Simulation summary

DFT (r2SCAN) run on MnGe₂O₆ in Pbcn, No. 60, (100) facet finished: surface energy = 1.62 J/m²
G0W0 from r2SCAN run on VTaO₅ in P4/n, No. 85 finished: least direct gap by G0W0 from r2SCAN = 3.82 eV, excess of the least direct gap over the band gap by G0W0 from r2SCAN = 0.11 eV
r2SCAN+rVV10 run on Al₂GaSb₃ in Pmn2₁, No. 31, (100) facet finished: surface energy = 0.74 J/m²
r2SCAN+rVV10 run on Cu₂CaTe₂ in P3̄m1, No. 164 finished: computed band gap = 1.26 eV
DFT (r2SCAN) run on Zn₄Ni₁₂N₃ in Im3̄m, No. 229 (remark: the magnetic order is undecided) finished: net magnetic moment = 0.07 μB per atom
DFT (r2SCAN) run on Zn₂Y₉La₂SrS₁₀ in P4/nmm, No. 129 finished: net magnetic moment = 0.00 μB per atom
DFT (r2SCAN) run on Ga₃CaSi in I4mm, No. 107, (100) facet finished: work function = 3.88 eV
DFT (r2SCAN) run on Th2Ge2SiTe in Amm2 finished: net magnetic moment = 0.00 μB per atom
DFT (r2SCAN) run on Ga₄CoFe₄ in I4/mmm, No. 139 finished: formation energy = -0.04 eV per atom
DFT (r2SCAN) run on ditungsten boride in I4/mcm, No. 140 finished: shear modulus = 171 GPa, Young's modulus = 442 GPa
DD-r2SCANH with spin-orbit coupling run on Th2Pa2O9 in P-3m1 finished: excess of the least direct gap over the band gap by DD-r2SCANH = 0.10 eV
DFT (r2SCAN) run on Mo₂IrO₆ in P4₂/mnm, No. 136, neutral O monovacancy, at the O-rich extreme finished: formation energy = 3.94 eV
hybrid DFT (HSE06) run on Hf₉Mg₆N₁₆ in I4̄2m, No. 121 finished: volume = 11.6 Å³ per atom
r2SCAN+rVV10 run on Co₄P₃S in Pm, No. 6 finished: net magnetic moment = 0.25 μB per atom
DFT (r2SCAN) run on cubic hafnium(IV) nitride finished: shear modulus = 117 GPa, Young's modulus = 297 GPa
hybrid DFT (HSE06) run on Ti₂CrO₅ in Cmcm, No. 63 finished: computed least direct gap = 1.22 eV
DFT (r2SCAN) run on ZnNiGe in P6₃/mmc, No. 194 finished: net magnetic moment = 0.00 μB per atom
DFT (r2SCAN) run on Co2ZnGa4Ge in P-1, (111) surface (remark: on the ZnGa2 side of (111), nearest to Co) finished: barrier to splitting gaseous H2 in r2SCAN = 0.1 eV
hybrid DFT (HSE06) run on TcLi₄₇O₂₃N in Pm, No. 6 finished: computed band gap = 1.86 eV
DFT (r2SCAN) run on Ga₃Mg₃LiTe₈ in Pc, No. 7 finished: formation energy = -0.75 eV per atom
DFT (r2SCAN) run on HfLuBa₂HO₅ in Cmcm, No. 63 finished: net magnetic moment = 0.00 μB per atom
DFT (r2SCAN) run on RbTa3O7(O2) in C2/m, (100) surface finished: semilocal ionisation energy = 4.59 eV, semilocal electron affinity = 1.67 eV
DFT (r2SCAN) run on ZrTiNi2 in Amm2 finished: formation energy = -0.39 eV per atom
DFT (r2SCAN) run on TiZr₃Sb₅ in P6₃/mcm, No. 193 finished: volume = 22.6 Å³ per atom